Computed values

Calculations on zincospiroffite (Zn2Te3O8) with r2SCAN yield a nearest-neighbour bond length d(Te–O) of 1.88 Å and a nearest-neighbour bond length d(Zn–O) of 2.00 Å. With r2SCAN+U, we obtain for monoclinic MnPdAsO6 (C2/c, No. 15) (at 600 kelvin) a median speed of the phonons responsible for heat conduction along the hardest heat-flow direction of 1.8 km/s and a median lifetime of heat-carrying phonons along the direction of lowest thermal conductivity of 4.0 ps. Calculations on orthorhombic YMoN3 (Cmcm, No. 63) (at 300 kelvin) with r2SCAN yield a lattice heat conductivity of 14 W m⁻¹ K⁻¹, an isotopically pure κph of 14 W m⁻¹ K⁻¹, a lattice thermal conductivity at a grain size of 100 nm of 8.5 W m⁻¹ K⁻¹, a lattice contribution to the thermal diffusivity of 6.2 mm²/s, a constant-volume heat capacity of 2.26 MJ/(m³ K) and a heat-capacity-weighted phonon–phonon linewidth in per cent of frequency of 1.4. Calculations on tetragonal Cu2ZnSiSe4 (I-4, No. 82) with r2SCAN + SOC (remark: The undoped crystal's own electrons and holes change the coefficient by 10 μV/K or more up to 10¹⁸ per cm³ at 900 K, and the second set's often at heavier doping and lower temperature too. Those values hang on the gap, and on giving electrons and holes the same relaxation time. r2SCAN usually makes a gap too narrow. HSE06 gives these bands a gap of 1.87 eV) yield a σa/τ (undoped, 600 K) of 0.00012 ×10¹⁸ per Ω m s, a σa/τ (undoped, 900 K) of 0.0086 ×10¹⁸ per Ω m s, a relaxation-time-normalized electrical conductivity of the undoped crystal parallel to the c axis at 600 K of 0.00012 ×10¹⁸ per Ω m s and a relaxation-time-normalized electrical conductivity of the undoped crystal parallel to the c axis at 900 K of 0.0086 ×10¹⁸ per Ω m s.